DFT results

## Ir₇NiN₁₆ [P1, No. 1]
HSEsol results
ρ: 12.88 g/cm3
energy relative to the most stable decomposition products: 255 meV per atom

## orthorhombic BiSbSe₃, V_Sb×, in the antimony-rich limit
r2SCAN+rVV10 results
E_f: 2.14 eV

## LuLa₁₅Ba₈O₃₂ [R-3m, No. 166]
DFT-HSE06 results
ρ: 5.68 g/cm3
energy relative to the most stable decomposition products: 4 meV per atom

## Co₁₆Si₁₅Bi [Fm-3m, No. 225], (111) slab
DFT-r2SCAN results
remark: perhaps lowered by a distortion
surface energy: 0.77 J m⁻²

## Zr₄Sr₂₃BaO₃₂ [Cmmm, No. 65]
r2SCAN0 results
cell volume per atom: 17.3 Å³/atom

## Ti₃Zn₂O₈ [P4₃32, No. 212], Al_Ti
the study of a defect (r2SCAN, along one configuration coordinate) results
total Huang-Rhys (HR) factor of the defect centre: 21.4
room-temperature linewidth of the acceptor emission band: 0.684 eV

## B3 zinc oxide
HSE06 with spin-orbit coupling where it matters, averaged at 300 K, over all directions results
average hole effective mass (HSE06): 1.59 m0
measured: ZnO (wurtzite, P63mc): hole mass = 0.59 m_e (single value)

## CuNiCe [C2/m, No. 12]
DFT-r2SCAN results
remark: the magnetic order is undecided
maximum magnetic moment on an individual atom: 0.61 Bohr magnetons
J_s: 0.00 T
abs(P(E_F)): 0.00 %
lowest energy among non-FM spin configurations, referenced to FM: -1 meV per magnetic atom

## Ga₂Sr₃O₆ [C2/m, No. 12], (001) slab
the study of adsorption in HSE06 (starting from r2SCAN's structures) results
remark: at this coverage
ΔE_H* (HSE06): 0.69 eV

## wurtsalt ZrZnN₂, (10-11) slab
r2SCAN+rVV10 results
remark: may be polar
surface energy: 1.86 J m⁻²

## AlFeHf [Amm2, No. 38]
DFT-r2SCAN results
average energy of a set of vacancies: 2.20 eV

## AlMn₆Si [P4/mmm, No. 123], V_Mn×, in the manganese-rich limit
DFT-r2SCAN results
E_f: 1.51 eV

## YVO4 [Cmcm]
DFT-r2SCAN results
modulus of elasticity in shear: 36 GPa
modulus of elasticity in tension: 93 GPa
measured: YVO4 (I41/amd): Young's modulus = 133 GPa

## Co₃Fe₂ [I4/mmm, No. 139], (001) slab, sites: 1
RPA, on RPBE's structures results
adsorption energy ΔE_ads of H at the random-phase approximation (RPA) level: -0.15 eV

## Pt₂USi [Pnma, No. 62]
DFT-r2SCAN results
ΔH_f: -0.93 eV/atom

## Ti₂ScN₂ [C2/m, No. 12], (311) slab
DFT-r2SCAN results
surface energy: 1.63 J m⁻²